Calculated properties

Compound & Case & Method & Remark & ω_harm [1/cm] \\
\hline
α-cristobalite SiO2(101) with 4.9 single silanols per nm² & band of the bend of OH bonded to Hf and Si (mixed with the torsion of OH bonded to B; the lower in wavenumber of 2 such; one mode per cell) at the reacting site after the step B-O-H* + Hf(NMe2)4 → B-O-Hf(NMe2)3* + HNMe2 (earlier: BCl3 binds at O-H and loses Cl as HCl, then H2O replaces the grafted group's Cl with OH, releasing HCl (twice)), 1.6 nm² cell & rev-vdW-DF2 & such values missed their lab check in r2SCAN+rVV10; the product may have lower forms; less sure, as it couples to atoms that were held & 507 \\